Task: estimate the r2SCAN+rVV10 result for a P4mm PbTiO3(001) ferroelectric capacitor with SrO-terminated SrRuO3(001) top and bottom electrodes in short circuit (9 cation planes thick, ending in TiO2, cubic perovskite SrRuO3 strained to fit the film, abrupt single-domain model, polarity named as it started, planes counted from the interface that the polarization points away from) (remark: not checked against measurements; the film lost most of its polarization as it relaxed).
Answer: DOS at the Fermi level in cation layer 7 0.00023 per eV per cation, DOS at the Fermi level in cation layer 8 0.0017 per eV per cation and DOS at the Fermi level in cation layer 9 0.013 per eV per cation

Q: What does ωB97X-D3(BJ) give for gaseous CS⁻ (doublet, anion of: carbon monosulfide)?
A: The Hirshfeld charge q(C) is -0.54 e, the Hirshfeld charge q(S) is -0.46 e, the Hirshfeld spin population ρ_spin(C) is 0.69 and the Hirshfeld spin population ρ_spin(S) is 0.31.

Q: What does DFT (r2SCAN) give for the Ar–vacancy complex in Mo (Im-3m, #229) (Ar coordinated by 14 Mo)?
A: The q_Bader(Ar) is -0.31 e and the argon atomic volume V from Bader partitioning is 14.3 Å3.

Task: estimate the hybrid DFT (HSE06) result for interstitial Cl in wurtzite CdSe (P63mc) (remark: a lower state may be missing; spin-orbit coupling matters here, and is left out; the guest may have taken a host atom's site; this method missed its lab check).
Answer: (−/+) defect level above the top of the valence band 0.93 eV and (−/+) defect level below the bottom of the conduction band 0.66 eV

Task: estimate the detailed balance with unit sticking on optB88-vdW//rev-vdW-DF2 result for Ni(PF3)4 on the mixed aluminum/nickel-terminated NiAl (110) surface (remark: the same calculation in rev-vdW-DF2 missed its lab check on binding energies).
Answer: log10(kd/s⁻¹) for desorption at 200 °C 11.5, log10(kd/s⁻¹) for desorption at 300 °C 12.5 and log10(kd/s⁻¹) for desorption at 400 °C 13.2

Task: estimate the PBEsol + Boltzmann transport with a constant mean free path result for Cu2 Ga1 Sr1 (R-3m, #166) (r2SCAN-relaxed structure) (remark: the same calculation in r2SCAN missed its lab check; the mean Hall coefficient's sign depends on the scattering that is assumed; so anisotropic that a polycrystal's value can lie far from the mean).
Answer: 295 K ordinary Hall coeff. (low field, B along a, − for electrons, + for holes) 1.38 ×10⁻¹⁰ m³/C, ordinary Hall resistivity per unit field ρH/B at 295 K for weak B along c (negative for electron-like conduction) 2.40 ×10⁻¹⁰ m³/C and directionally averaged low-field Hall coefficient R0 at T = 295 K 1.72 ×10⁻¹⁰ m³/C

Task: estimate the HSE06-D3(BJ)//r2SCAN+rVV10 result for the reaction Hf(hfac)* + 3 F* → HfF3(hfac)(g) at the added Hf atom (originally bonded to 6 F) on (100) HfF4 with one additional HfF4 unit (A = 1.52 nm² per surface cell) (remark: not checked against measurements).
Answer: etch product desorption energy 2.23 eV

Task: estimate the ωB97M-V//ωB97X-D3(BJ) result for the gas-phase dissociation NMe2Pr⁺ → CH3NCH2CH2CH3 + CH3⁺ (parent molecule: N,N-dimethylpropylamine) (remark: not checked against measurements).
Answer: 0 K dissociation energy 5.44 eV

Q: What does r2SCAN-D4//ωB97X-D3(BJ) give for the gas-phase electron-impact dissociative ionization InH2(AsH3) + e⁻ → AsH3⁺ + InH2 + 2e⁻ (remark: not checked against measurements)?
A: The 0 K thermochemical threshold energy is 10.01 eV.

Q: What does PBE0-D3(BJ)//ωB97X-D3(BJ) give for gas-phase dissociative attachment (e + Ti(SH)4 → SH + Ti(SH)3⁻) (remark: not checked against measurements)?
A: The 0 K thermochemical threshold energy is 1.19 eV.

Q: What does optB88-vdW//rev-vdW-DF2 give for scission of SiCl2F* into SiCl2* and F* on Si-terminated MnP-type RhSi(011) (cell axes ordered b < a < c) (remark: not checked against measurements)?
A: The energy change of the surface reaction, each species adsorbed on its own is -0.48 eV.

Task: estimate the ωB97M-V//ωB97X-D3(BJ) result for the gas-phase dissociation Ge(OH)(dmap)⁻ (rearranged) → Ge(OH) + dmap⁻ (dmap: 1-dimethylamino-2-propoxo) (remark: not checked against measurements; the ion is at best metastable; a dipole-bound anion wouldn't show in this basis).
Answer: 0 K dissociation energy 2.33 eV

Task: estimate the PBEsol on HSE06 geometries result for C on O's site in β-Ga2O3 (C2/m) (charge +1, spin 1/2, on the O site with 3 Ga at a mean 1.87 Å, about Cs symmetry, nucleus: Ga with 5 O at 1.90 to 2.07 Å, 2.99 Å from the atom with the most spin) (remark: this charge is never the stable one; the isotropic part lacks core polarization).
Answer: Fermi contact term for ⁶⁹Ga 43.8 MHz and ⁶⁹Ga anisotropic hyperfine parameter b (A∥ = a + 2b) 2.33 MHz

Q: What does LC-ωPBE-D3(BJ)/SMD//B3LYP-D4 give for the aqueous cleavage of the Si-O bond of Si(OH)3-OSi(OH)F2 (a cluster model of SiO2) by water (3 further explicit waters, in pure water, associative path) (remark: this method missed its lab check)?
A: The Gibbs free energy barrier at 25 °C (largest rise from the reactants or any preceding minimum) is 67.7 kJ/mol and the log10 of the pseudo-first-order Eyring rate constant per bond in s⁻¹ at 25 °C in pure water is 0.9.

Q: What does transition-state theory on r2SCAN+rVV10 give for the reaction Si-H* + GaMe3 → Si-GaMe2* + CH4 (ligand exchange on a hydrogen-ended surface) on (111)-oriented silicon with H termination (1 H per surface Si) (lateral cell size 1.15 nm²) (remark: not checked against measurements)?
A: The log10 k for the surface reaction of the adsorbed reactant (k in s⁻¹, 300 °C) is 1.9 and the log10 k for the surface reaction of the adsorbed reactant (k in s⁻¹, 400 °C) is 3.4.

Q: What does HSE06 (partly with r2SCAN force constants) + T-matrix and Boltzmann transport give for a gold-for-aluminum substitution (AuAl) in sapphire (Al2O3) (-2 charge state, Au relaxed off-center, excluding scattering by free carriers, orientationally averaged) (remark: the same calculation in r2SCAN missed its lab check on dopants that give free carriers; the defect's scattering is probably a little low)?
A: The concentration of defects at which the phonon thermal conductivity at 300 K falls by 10% is 1.1e+19 cm⁻³ and the concentration of defects at which the phonon thermal conductivity at 300 K falls by 50% is 1.9e+20 cm⁻³.

Q: What does DFT (r2SCAN) give for hcp Ru(10-10) with a C coverage of 7.6 atoms/nm², randomly deposited and annealed (mean of 2 samples, cut with its top layer 0.78 Å above the next, 92 Å² surface cell) (remark: not checked against measurements)?
A: The k∥-conserving fraction of electron reflection is 0.37 and the proportion of electrons scattered into another band on reflection is 0.59.

Q: What does one-shot HSE06 on r2SCAN+rVV10 orbitals and geometries give for a free-standing Hf0.5Zr0.5O2 slab (parent phase: tetragonal P42/nmc, orientation: (112), cation layers: 7) (Miller indices referred to a 3.6 × 3.6 × 5.2 Å cell, alternating Hf and Zr planes, clean surface) (remark: not checked against measurements; the film left that phase as it relaxed, and what it became depends on the search)?
A: The slab energy in excess of the bulk crystal divided by the total area of both surfaces is 1.478 J/m2 and the energy difference E − Em (m: bulk monoclinic P21/c phase) is 609.3 meV per cation.

Task: estimate the transition-state theory on optB88-vdW//r2SCAN+rVV10 result for the reaction [C5H9O2]* + HfCl4 → Cl* + [C5H9O2]HfCl3 at a full inhibitor layer of pivalic acid (bound by tBuCOOH + NH2* → C5H9O2* + NH3; 3.4 per nm²), less one molecule per cell, on amorphous Si3N4 with 4.3 NH2 and 4.3 NH per nm² (1.16 nm² cell, gas at 10 Pa) (remark: not checked against measurements; an unconfirmed saddle; its edge-sharing tetrahedra may be unusually reactive; one patch of a glass that a learned potential made; the slab has a lower form; with estimated vibrations).
Answer: log10 of the rate constant from the adsorbed state in s⁻¹ at 250 °C -4.7

Q: What does r2SCAN+rVV10//rev-vdW-DF2 give for IrH(PF3)4 on the mixed aluminum/iridium-terminated IrAl (110) surface (remark: the same calculation in rev-vdW-DF2 missed its lab check)?
A: The binding energy to the surface (negative if bound) is -0.71 eV and the formation energy ΔEf with respect to solid iridium and gaseous HF, PH3 and H2 is -9.34 eV.

Task: estimate the HSE06 ΔSCF on r2SCAN+rVV10 geometries result for a Si atom (in C3H9Si; bonded to 3 C, and to O of the surface) of reacted SiMe3Cl (split into C3H9Si (on O) and Cl (on Zn)) on hydroxylated wurtzite ZnO(0001) (5.6 bridging OH/nm²) (surface coverage 0.92 nm⁻²) (remark: not checked against measurements; the slab has an unscreened polarization field; other products may be lower).
Answer: shift of the silicon 2p3/2 binding energy from that of silicon bonded to 3 C and one Cl in trimethylsilyl chloride vapour -3.42 eV

Task: estimate the DFT (r2SCAN) result for hydrogen interstitial in a-InGaZnO4 (hydroxyl O bridging two In at 2.09 and 2.27 Å and one Zn at 2.09 Å, 1.67 Å between H and the next-closest O, defect in the +1 state) (remark: a learned potential made the glass; this method's wavenumbers just missed their lab check).
Answer: harmonic O-H stretching frequency 3022 cm-1, d_O-H 1.001 angstrom and Bader atomic charge of H 0.62 e

Task: estimate the scalar-relativistic PBE0 result for an isolated system of one neutral beryllium atom and one neutral argon atom (lowest electronic state found, head-on collision, vs. center-of-mass energy) (remark: not checked against measurements).
Answer: distance of closest approach r0 at E = 1000 eV 0.2715 angstrom and distance of closest approach r0 at E = 3000 eV 0.1473 angstrom

Q: What does transition-state theory on r2SCAN-D4//ωB97M-V with Lindemann falloff give for the gas-phase reaction SiI(CH3)3 → Si(CH2)(CH3)2 + HI (remark: the same calculation in ωB97M-V missed its lab check on main-group rates; the saddle lies below the separated products)?
A: The base-10 logarithm of the reaction rate constant in s⁻¹ at 300 °C in N2 at 100 Pa is -11.0.